First-principles data

r²SCAN+rVV10 predicts that the reaction O-H* + PH3 → O-PH2* + H2 on dehydrated amorphous SiO2 with 1.4 free OH groups per nm² and strained, exposed Si atoms (1.45 nm² of surface per supercell) (remark: one patch of a glass that a learned potential made; other bonds change too; the slab has a lower form) has a P-O distance of the bond formed in the reaction, in the product geometry of 1.66 Å.